DFT results

Task: estimate the PBEsol ΔSCF on r2SCAN+rVV10 geometries result for a surface Mg atom (bonded to 5 O, and to N of the adsorbate; 0.1 Å above the adsorbate-free surface's top heavy atom; one of 3 alike) beside intact adsorbed Hf(NEtMe)4 on clean MgO(100) surface (coverage 0.71 per nm²) (remark: its lab check passed, but had no case like this).
Answer: Mg 2p3/2 relative binding energy (substrate line set to zero) 0.43 eV

Task: estimate the PBEsol ΔSCF on r2SCAN+rVV10 geometries result for a Mg atom (in C5H5Mg; bonded to 3 C, and to 2 N of the surface) of the adsorbed product of the step N-H* + MgCp2 → N-Mg(C5H5)* + CpH on AlN(10-10), with one NH2 on each top Al and one H on each top N (coverage 1.08 per nm²) (remark: not checked against measurements; the product may have lower forms).
Answer: Mg 2p3/2 XPS shift relative to Mg bonded to 10 C in magnesocene vapor -1.86 eV